When CdS (cadmium sulfide) [R3m] is calculated with SevenNet-0 (machine-learned potential), the formation energy is -0.64 eV/atom. Experimentally, CdS (wurtzite, P63mc) has a formation enthalpy of -144.3 kJ/mol (298 K).
We ran AM05 on Zr3Pd4As4 [I-42m] (remark: doubtful: it includes the strain energy of another functional's geometry) and found that its formation energy is -0.71 eV/atom.
We ran r2SCAN+rVV10 on Hf2TiNi [P4/mmm] and found that its formation energy is -0.18 eV/atom.
When Sn6Te3Se2 [C2/m] is calculated with PET-OMAD-S (machine-learned potential), the formation energy is -0.25 eV/atom.
We ran GGA-PBEsol on Zr3VMo2Ge4 [Amm2] and found that its formation energy is -0.58 eV/atom.
We ran HSE on Ga5N3Se3 [Pmm2] (remark: doubtful: it includes the strain energy of another functional's geometry) and found that its formation energy is -0.43 eV/atom.
When Ta2C [P-31m] is calculated with PET-MAD-S 1.6 (machine-learned potential), the formation energy is -0.69 eV/atom. In experiments on Ta2C (hexagonal), the formation enthalpy is -202.9 kJ/mol, or -0.701 eV/atom (298 K).
We ran PET-OMAD-S (machine-learned potential) on YSc2Cu [Cmcm] and found that its formation energy is -0.11 eV/atom.